Crystal & Space group & Case & Theory & Long-lived local magnetic moment (DMFT) [μ_B] & DMFT instantaneous local magnetic moment [μ_B] \\
\hline
Ni₁₀MnV₄ & Immm & double counting: fixed, bands: r2scan, kelvin: 600 & r²SCAN+DMFT at 600 K with a fixed double counting, paramagnetic & 2.20 & 2.85 \\